## Pb8Se5S3, free-standing 2D crystal
DFT-r2SCAN results
remark: doubtful: the cell and its end members may not have kept one structure
mixing enthalpy ΔH_mix with respect to PbSe and PbS in the same 2D structure: 7.530 meV per atom